Computed values

PET-OMat-S (machine-learned potential) run on Fe2Co3Pd3 in P-4m2 finished: Hill shear modulus = 57.73 GPa, Hill-averaged Young's modulus = 151.0 GPa, elastic constant C11 = 158.1 GPa, elastic constant C12 = 121.9 GPa, elastic constant C13 = 107.0 GPa, elastic constant C33 = 191.2 GPa
MACE-MPA-0 (machine-learned potential) run on rock-salt GaAs in Fm3̄m finished: Hill shear modulus = 35.42 GPa, Hill-averaged Young's modulus = 91.72 GPa, ΔE relative to the ZB phase = 287.4 meV atom⁻¹; vs measured: GaAs (F-43m): shear modulus = 48.7 GPa, Young's modulus = 117 GPa